Computed values

Ba2LaSbO6 (No. 148) | r2SCAN | average self-force constant of Ba: 83 N/m | average self-force constant of La: 234 N/m | average self-force constant of Sb: 562 N/m | average self-force constant of O: 159 N/m
Cr3Si-type Nb3Si | r2SCAN | average self-force constant of Nb: 129 N/m | average self-force constant of Si: 111 N/m